When Si replacing Ti in TiN (titanium nitride) [Fm-3m] is calculated with r2SCAN meta-GGA (remark: not checked against measurements), the defect formation energy of dissolved Si, chemical potentials fixed by bulk Si and bulk Ti is 3.95 eV.

When Si3H8 adsorbed on Si-terminated TaSi2(10-12) is calculated with detailed balance with unit sticking on optB88-vdW//rev-vdW-DF2 (remark: the same calculation in rev-vdW-DF2 missed its lab check on binding energies; some starts fell apart, so it may be short-lived), the log10 of the thermal desorption rate constant k_des in s⁻¹ at 200 °C is 7.8, the log10 of the thermal desorption rate constant k_des in s⁻¹ at 300 °C is 9.6 and the log10 of the thermal desorption rate constant k_des in s⁻¹ at 400 °C is 10.8.

When bis(cyclopentadienyl)dihydridomolybdenum adsorbed on a full inhibitor layer of acetic acid (bound by AcOH → C2H3O2* + ½ H2; 7.4 per nm²), less one molecule per cell, on bare (110) face of tungsten (supercell area of 1.48 nm²) is calculated with r2SCAN+rVV10, the shortest H(molecule)–H(inhibitor) distance is 2.15 angstrom, the height of the precursor Mo atom above the topmost heavy atom of the undisturbed layer is 3.6 angstrom and the adsorbate net charge from Bader analysis is 0.01 e.

When the etch step CH3F(g) → CH3 (on 1 Pt) + F (on 1 Pt) (CH3F breaking its C-F bond) on Pt(111) at zero adsorbate coverage (cell area 1.07 nm²) is calculated with rev-vdW-DF2//r2SCAN+rVV10 (remark: not checked against measurements; its electronic state is in doubt), the energy barrier from the adsorbed state is 1.76 eV, the energy of the transition state relative to the isolated reactants is 1.57 eV, the reverse activation barrier, Ea,rev is 1.73 eV and the overall barrier height, max(Ej − Ei) for state j after state i is 1.76 eV.

When the second intermediate in the aqueous cleavage of the Si-N bond of Si(NH2)2(OH)-NHSiH3 (a cluster model of silicon nitride) by OH⁻ with N(CH3)4⁺ (3 further explicit waters, etchant at 1 mol/L, its parts already together, associative path; at this point: adduct) is calculated with ωB97M-V/SMD//B3LYP-D4, the Wiberg bond index of the Si–N bond to the leaving group is 0.36, the charge of the central Si in Knizia's intrinsic atomic orbital scheme is 1.75 e and the IAO partial charge of the leaving nitrogen atom is -0.96 e.

We ran r2SCAN+rVV10//rev-vdW-DF2 on the elementary step CHCH(O)CHC* + O* → CCHCH(C)O* + OH* on Ru(0001) (remark: not checked against measurements) and found that its reaction energy with each species adsorbed separately is 0.45 eV.

We ran HSE06 on r2SCAN geometries on an O vacancy (charge +1; the missing O was bonded to 3 Ga; nearest metals Ga at 1.8 Å, Ga at 2.0 Å, Ga at 2.2 Å, In at 3.3 Å and Ga at 3.4 Å) in amorphous In-Ga oxide (In:Ga = 1:2) (remark: not checked against measurements; a learned potential made the glass; this form is never the stable one in HSE06) and found that its standard deviation of the full EPR spectrum due to In, Ga and H hyperfine splittings is 74.5 mT, its second-moment width √M2 of the full In, Ga and H ESR hyperfine envelope omitting the nucleus with the largest share of M2 is 36.2 mT and its spin participation ratio (as a fraction of a cell of about 180 atoms) is 0.039.

We ran r2SCAN-D4//ωB97X-D3(BJ) on gaseous TiOI (name: iodooxotitanium) (remark: not checked against measurements) and found that its vertical IE is 8.14 eV, its first adiabatic ionization energy is 7.69 eV and its adiabatic electron affinity (EA_a) is 1.72 eV.

When Ti replacing Hf complexed with an O vacancy in monoclinic hafnium oxide (charge -1, spin 1/2, on the O site with 3 Hf at a mean 2.08 Å, about C1 symmetry, nucleus: Ti with 6 O at 2.04 to 2.41 Å, part of the defect and with the most spin) is calculated with HSE06 hybrid DFT (remark: transition-metal guests' couplings missed their lab check; much of the isotropic part may be the PAW potential's error; the orbital term is left out, and may be large), the smallest-magnitude principal value of the ⁴⁷Ti hyperfine tensor is 4.96 MHz, the ⁴⁷Ti hyperfine matrix eigenvalue with the second-largest absolute value is 16.1 MHz, the largest-magnitude principal value of the ⁴⁷Ti hyperfine tensor is 56.2 MHz and the core spin-polarisation contribution to the ⁴⁷Ti Fermi contact term is 65.3 MHz.

When Ni replacing Ga in wurtzite gallium nitride (charge-state-specific ground-state geometry) is calculated with HSE06 hybrid DFT (remark: not checked against measurements), the lowest principal value of the elastic dipole tensor for q = -1, EF = E_VBM (positive = expansive) is 0.7 eV, the intermediate principal value of the elastic dipole tensor (positive = expansive) for charge state -1, Fermi level at the VBM is 2.3 eV and the largest principal value of the elastic dipole tensor in charge state -1 with the Fermi level at the VBM (positive for lattice expansion) is 3.1 eV.

We ran r2SCAN+rVV10 on r2SCAN geometries on an additional aluminum atom in the amorphous La2Si2O7 matrix (defect charge +3, ensemble average over cells) (remark: not checked against measurements; a learned potential made the glass; a lower path may be missing) and found that its Em (10 Å, from lowest-energy site) is 3.54 eV.

When wurtzite-type AlN with yttrium substituted on 16.7% of the cation sites ((0001) film, -2% biaxial strain, one Al40Y8N48 SQS, single-domain) is calculated with r2SCAN meta-GGA (remark: the same calculation in r2SCAN+rVV10 missed its lab check), the piezoelectric charge constant d33,f of a clamped film, perpendicular to the film plane is 4.03 pm/V.

When gaseous CuC9H19N2O in the saturated vapor over solid Cu2(C9H19N2O)2 (C9H19N2O has SMILES CCOC(=NC(C)C)[N-]C(C)C) (molecular crystal, space group P21/c, Z = 2 in the primitive cell) is calculated with rev-vdW-DF2 (remark: this method missed its lab check on differences between like compounds; melting and decomposition are ignored; this method overstates metal-organics' vapor pressures, on average over tenfold; a very soft mode may overstate the entropy and pressure; this functional's sublimation energies depend on the pseudopotentials), the mole fraction x at the 1 Torr vapor-pressure temperature is 2.7e-22.

We ran RPBE//rev-vdW-DF2 on CH3OH_ad on the molybdenum (110) facet already bearing Cp ligands at a surface density of 2.3 nm⁻² (A = 1.75 nm²) (remark: the same calculation in rev-vdW-DF2 missed its lab check on clean surfaces; the clean surface's cell may differ in width) and found that its change in adsorption energy relative to the clean surface (positive = weaker binding) is 0.40 eV.

We ran r2SCAN meta-GGA on an O atom (bonded to 1 In and 2 Ga; 3.91 Å from the defect) at an O vacancy holding two H (charge +2; as one H on metal and a hydroxyl; the missing O was bonded to 1 Ga and 3 Zn; nearest metals Zn at 1.8 Å, Zn at 1.9 Å, Zn at 2.1 Å, Ga at 2.4 Å and In at 3.4 Å) in In-Ga-Zn oxide (amorphous, 1:2:1 metal atomic ratio) (remark: not checked against measurements; a learned potential made the glass; without the cell's charged background, about 0.2 eV higher per unit of positive charge; with the core hole its sign may differ) and found that its initial-state O 1s core-level binding energy shift relative to the O average in the defect-free film is 0.16 eV and its initial-state ΔBE(O 1s) vs. the same atom without the defect is 0.36 eV.

We ran rev-vdW-DF2 + harmonic transition-state theory on outward diffusion of C at the Rh(111) surface (1.8 C atoms/nm², from its most stable site 2.15 to 4.3 Å deep to that up to 2.15 Å deep) and found that its log₁₀(k/s⁻¹) at 200 °C is -10.3, its log₁₀(k/s⁻¹) at 300 °C is -6.3 and its log₁₀(k/s⁻¹) at 400 °C is -3.4.

When tetragonal (P42/nmc) ZrO2 with Ga on 3.12% of the cation sites and F on 1.56% of the anion sites (stress-free, one quasi-random Zr31GaO63F cell) is calculated with r2SCAN+rVV10, the cell volume per cation is 33.58 Å³.

We ran optB88-vdW//r2SCAN+rVV10 on the reaction BuNH2 → C4H10N* + H* (by N-H scission, opening one of the surface's Si-N bonds; BuNH2 = butylamine) on amorphous Si3N4 surface with 4.3 NH2 nm⁻² and 4.3 NH nm⁻² (supercell area of 1.16 nm²) (remark: r2SCAN+rVV10 missed its lab check on barriers; its edge-sharing tetrahedra may be unusually reactive; one patch of a glass that a learned potential made; the slab has a lower form) and found that its reaction barrier from the adsorbed state is 1.52 eV and its apparent barrier (transition state vs. separated reactants) is 0.57 eV.

We ran ωB97X-D3(BJ) on gaseous Sn(NHMe)4 (name: tetrakis(methylamido)tin) and found that its Hirshfeld charge of the tin atom is 0.67 e and its Hirshfeld charge on each methylamido ligand is -0.17 e.

We ran PBEsol + a Boltzmann size-effect model on Cd2Lu [P6/mmm] (monocrystalline with (11-20) top facet, current flow along [0001], zero surface specularity) (remark: not checked against measurements; its bulk resistivity comes from a calculation that missed its lab check; the phonons aren't converged; the lattice has imaginary phonons at 295 K in one or more functionals) and found that its resistivity of a 5 nm wide square wire at 295 K is 21.6 μΩ-cm, its resistivity of a 10 nm wide square wire at 295 K is 17.2 μΩ-cm and its resistivity of a 20 nm wide square wire at 295 K is 15.1 μΩ-cm.

We ran r2SCAN+rVV10 on a supported Ni_6 cluster on a single layer of MoSe2 (energetically best mounded or standing shape) and found that its r_min(Ni-Ni) within the cluster is 2.34 angstrom, its nearest-neighbor distance to a surface Se atom is 2.25 angstrom, its net Bader charge of the cluster is 0.57 e, its cluster net spin magnetic moment from Hirshfeld analysis is 5.7 μ_B and its E_adh, frozen free-cluster reference (positive = bound) is 5.37 eV.

We ran r2SCAN + Boltzmann transport on Al2O3-capped ScAl(110) in the CsCl structure, thin cap generated by melt-quench (51 atoms/nm² layer, averaged over 2 samples, 128 Å² surface cell) (remark: this method missed its lab check on pure metals; a learned potential made the layer; the bare face reconstructs in this cell) and found that its diffuse scattering fraction 1 - p (0 for specular scattering) is 0.424, its dρ/d(1/t) per surface in the thick-film limit, averaged over transport directions is 15.97 μΩ cm nm, its resistivity size-effect coefficient per surface, Δρ × t, thick-film limit, transport along [001] is 15.86 μΩ cm nm and its resistivity size-effect coefficient per surface, Δρ × t, thick-film limit, transport along [1-10] is 16.09 μΩ cm nm.

We ran ωB97M-V//ωB97X-D3(BJ) on gas-phase elimination of an atomic oxygen anion from TiOF⁻ to leave TiF (remark: not checked against measurements; unsure, as CCSD(T) disagrees; a ground state's spin is unsure) and found that its E_diss at 0 K is 6.54 eV.

We ran harmonic transition-state theory on r2SCAN+rVV10//rev-vdW-DF2 on Nb(CH3O)* + H* → Nb* + CH3OH* on the silicon-terminated (10-12) surface of NbSi2 (remark: the same calculation in rev-vdW-DF2 missed its lab check on barriers; a much lower path may exist) and found that its base-10 logarithm of the per-site forward rate constant in s⁻¹ at 200 °C and unit coverages is -15.0, its base-10 logarithm of the per-site forward rate constant in s⁻¹ at 300 °C and unit coverages is -10.3 and its base-10 logarithm of the per-site forward rate constant in s⁻¹ at 400 °C and unit coverages is -6.9.